First-principles data

formula  case  functional  remark  ¹⁷O quadrupolar coupling constant C_Q [MHz]  asymmetry parameter η of the electric field gradient tensor
amorphous InGaZnO4  O atom (bonded to 2 In and 1 Zn; 2.68 Å from the defect) at interstitial H (charge -1; as H on metal; nearest metals Zn at 1.6 Å, Zn at 1.7 Å, In at 3.2 Å, In at 3.2 Å and Ga at 3.3 Å)  r2SCAN  such values missed their lab check; a learned potential made the glass; usually not the lowest form at this charge  4.98  0.45